First-principles data

crystal; system; functional; remark; quadrupole coupling C_Q of ¹⁷O [MHz]; field-gradient asymmetry η
amorphous InGaZnO4 of low density (5.53 g/cm³); O atom (bonded to 2 In and 1 Ga at 1.85 to 2.09 Å), defect-free, quenched sample 3; r2SCAN; "such values missed their lab check; a learned potential made the glass"; 6.22; 0.56